DFT results

CH2OH(ads) → HCHO(ads) + H(ads) on Al/Cu-terminated θ-CuAl2(101) was studied in harmonic transition-state theory on RPBE//rev-vdW-DF2, where its log10 of the forward rate constant in s⁻¹ (200 °C) equals 7.0, its log10 of the forward rate constant in s⁻¹ (300 °C) equals 8.0, its log10 of the forward rate constant in s⁻¹ (400 °C) equals 8.7 and its log10 of the backward rate constant in s⁻¹ (300 °C, per site at unit coverages) equals 3.7. The point defect Zr_Al in AlSb (q = +1, defect density 1×10²⁰ cm⁻³, RTA at 300 K, without phonon-carrier scattering) was studied in r2SCAN + T-matrix and Boltzmann transport (remark: this method missed its lab check on dopants that give free carriers; the defect's scattering is probably a little low), where its phonon frequency (below which 50% of the heat is carried) equals 1.3 THz and its phonon mean free path (below which 50% of the heat is carried) equals 180 nm. Within r2SCAN+rVV10, a shorted capacitor of wurtzite Al0.67Sc0.33N (0001) between Ru(0001) electrodes (8 cation planes thick, ordered alloy with zigzag chains of the rarer cation, hcp Ru strained to fit the film, abrupt single-domain model, polarized from bottom to top, with one N moved from the film's outermost layer into the electrode at the bottom interface, one per 83 Å², neutral cell) (remark: not checked against measurements) is found to have a distance from the emptied site to the nearest Sc (after relaxation) of 2.04 Å, a distance from the emptied site to the nearest Ru (after relaxation) of 1.59 Å, a distance from the emptied site to the nearest N (after relaxation) of 2.82 Å, a distance from the emptied site to the nearest Al (after relaxation) of 1.79 Å and a distance from the moved N to the nearest Ru (after relaxation) of 1.95 Å. the elementary step Rh(hfac)(CO)2* → Rh(CF3C(O)CC(CF3)O)(CO)2* + H* on CO-precovered Rh(211) (5.6 CO/nm²) (1.78 nm² cell, hfac: hexafluoroacetylacetonate) was studied in rev-vdW-DF2 (remark: this method missed its lab check on clean surfaces' barriers; it binds differently on the clean surface), where its energy of the transition state less that on the clean surface, both relative to the gas equals 1.13 eV. an intermediate of the gas-phase protolysis TaI5 + (CH3)2NNH2 → Ta(CH3N(CH3)NH)I4 + HI (singlet state, with the old H-N and the new Ta-N as its only reacting bonds) was studied in ωB97X-D3(BJ), where its Ta-I distance (bond that the reaction breaks) equals 4.87 Å, its Ta-I Mayer bond order (bond that the reaction breaks) equals 0.06, its H-N distance (bond that the reaction breaks) equals 1.10 Å, its H-N Mayer bond order (bond that the reaction breaks) equals 0.66, its Ta-N distance (bond that the reaction forms) equals 2.17 Å and its Ta-N Mayer bond order (bond that the reaction forms) equals 1.15. The etch step (*N)2SiF2 + HCl(g) → (*N)SiClF2 + *NH (HCl breaking the Si-N back bond; once the site has reacted with 1 HF; the site also has a dative bond to *NH2) on NH2/NH-terminated β-Si3N4(0001) (6.0 and 6.0 nm⁻², respectively) (A = 1.50 nm² per surface cell) was studied in r2SCAN+rVV10 (remark: not checked against measurements; other bonds change too), where its reaction energy (from the separated reactants to the product, at the best site found) equals -1.06 eV. Within HSE06-D3(BJ)//r2SCAN+rVV10, the reaction Al(CF3COO)2* + F* + CF3COOH(g) → Al(CF3COO)3* + HF(g) at the added Al atom (originally bonded to 5 F) on α-AlF3(01-12) with an added AlF3 monomer (A = 1.92 nm² per surface cell) (remark: not checked against measurements; a state may be metastable) is found to have a reaction energy of the ligand's uptake of 0.15 eV. An ordered monolayer of the carboxylic acid C12H25NO2 (R-COOH → RCOO* + H*, R = 11-aminoundecyl, H* on a surface anion) on bare monoclinic ZrO2(-111) (4.51 molecules per nm², 2 per cell) was studied in BEEF-vdW on rev-vdW-DF2 geometries (remark: not checked against measurements), where its reaction energy per molecule (from the uncoated surface and the gas, negative if favourable) equals -2.17 eV. An ordered monolayer of the thiol C6HF5S (R-SH → RS* + ½ H2, R = pentafluorophenyl) on bare NiAl(110) (3.46 molecules per nm², 2 per cell) was studied in BEEF-vdW on rev-vdW-DF2 geometries (remark: this kind of calculation missed its lab check; such changes were mostly too negative), where its change in work function on coating equals 0.38 eV. Within optB86b-vdW on r2SCAN geometries, the point defect Mo_V in VN (P-6m2, #187) (chemical-potential range limited by precipitation of the pure elements or by vacancies forming spontaneously, without other compounds as competing phases) (remark: not checked against measurements) is found to have a solution energy (V-rich, Mo from bulk Mo) of 1.19 eV and a solution energy (N-rich, Mo from bulk Mo) of -1.54 eV. Within PBEsol on HSE06 geometries, the (Ti_Si + Cl_C) complex in 4H-SiC (4H polytype, charge -1, spin 1, on the quasi-cubic site of C and the quasi-cubic site of Si, about Cs symmetry, nucleus: C with 4 Si at 1.87 to 1.89 Å, 4.04 Å from the atom with the most spin, mean of 2 alike) is found to have an isotropic ¹³C hyperfine coupling a of 11.7 MHz, an axial ¹³C hyperfine coupling b (A∥ = a + 2b) of 0.45 MHz and a net spin on the atom (in its Voronoi cell) of 0.013 electrons. interstitial fluorine at the coincidence boundary between B20-type CoSi(001) and the N-terminated TiN(111) surface (most stable interstitial site that displaces no host atom, one solute atom per 1.15 nm², matched at 6:15 surface cells, rotated by 0°, TiN strained by 1.5% and -2.4%) was studied in r²SCAN (remark: not checked against measurements; an idealized interface, with no sites tried inside the TiN; r2SCAN probably overstates its magnetism; may not be fully relaxed; the host has moments that may be an artifact; the interface was relaxed in a higher electronic state), where its segregation energy from an interstitial site in bulk CoSi (negative if bound) equals -4.14 eV. Within PBEsol, the band of the C-C stretch of CH bonded to two C and Hf (the lower in wavenumber of 2 such; one mode per cell) at the reacting site after the step O-H* + O-Hf(C5H5)(NMe2)2* → (O)2Hf(C5H5)(NMe2)* + HNMe2 (earlier: HfCp(NMe2)3 binds at O-H and loses NMe2 as HNMe2) on amorphous SiO2 with 4.1 OH per nm² (1.5 nm² cell) (remark: one small patch, and a learned potential made the glass; the product may have lower forms) is found to have a mean length of the stretching bonds of 1.420 Å. Within HSE06 ΔSCF on r2SCAN+rVV10 geometries, a C atom (in C3H8N; bonded to 3 H and N) of reacted Hf(NEtMe)4 (split into C9H24HfN3 (on Al and N) and C3H8N (on Al)) on clean AlN(10-10) (surface concentration Γ = 0.59 nm⁻²) (remark: its lab check passed, but had no case like this; other products may be lower) is found to have a core-level C 1s binding energy (from the vacuum level of the adsorbate-free surface, calibrated to one measured line) of 290.31 eV. Within r2SCAN+rVV10 on r2SCAN geometries, brittle cleavage parallel to the (0001) crystallographic plane of TaSi2 (P6222, #180) (C40 structure, cleaved between layers 2.19 Å apart, both surfaces terminated by Ta and Si) (remark: not checked against measurements) is found to have a relaxed work of separation (both faces together, in the 1×1 cell) of 5.55 J/m², a rigid work of separation (both faces together, unrelaxed) of 5.82 J/m² and a peak traction (in rigid separation, estimated at r2SCAN's peak opening) of 40.5 GPa. An O atom (bonded to 3 In and 1 Zn; 3.56 Å from the defect) at an O vacancy with one H 2.6 Å away (charge -1; as H on metal; the missing O was bonded to 3 In; the metals nearest to the vacant site are In at 1.9 Å, In at 2.2 Å, In at 2.3 Å, In at 2.9 Å and Zn at 3.2 Å) in a-In–Ga–Zn–O with cation ratio In:Ga:Zn = 10:1:1 was studied in r²SCAN (remark: such values missed their lab check; a learned potential made the glass; it may ionize in a larger cell; metals trap two of the electrons, and in HSE06 such forms are almost never as stable as charge +1), where its quadrupole coupling C_Q of ¹⁷O equals 3.49 MHz and its field-gradient asymmetry η equals 0.23.